[HSE06+D3(BJ)//r2SCAN+rVV10] a 6-atom Sn cluster on monolayer 1T-PtSe2, unreacted with the surface (remark: the same calculation in r2SCAN+rVV10 missed its lab check): heaped or upright minus flat-lying energy difference = -0.44 eV
[PBEsol] Zn_4 on fully CH3-terminated Si(111) (one CH3 on each top Si atom), unreacted on the surface (remark: the same calculation in r2SCAN+rVV10 missed its lab check): heaped or upright minus flat-lying energy difference = -0.62 eV
[PBEsol] 3-atom Al nanocluster on the (101) face of α-cristobalite SiO2 carrying 2.4 Me3SiO groups/nm² and 2.4 OH groups/nm², unreacted on the surface (remark: the same calculation in r2SCAN+rVV10 missed its lab check; may include a change of the surface itself; an atom lies within the surface; rests on an intact structure that is metastable against reacting with the surface; the flat form isn't level): heaped or upright minus flat-lying energy difference = -0.18 eV
[r2SCAN+rVV10] Re_5 adsorbed on pristine β-Si3N4(0001), unreacted on the surface (remark: this method missed its lab check; the surface is metastable, as it has a lower form; the flat form isn't level): heaped or upright minus flat-lying energy difference = 0.13 eV